Calculated properties

Pb3ZnSeTe3 [Pm]; DFT (LDA); calculated band gap 0.0 eV
PbMnF6 [R-3]; DFT-HSE06 (remark: without LO-TO splitting); top optical phonon 615 cm-1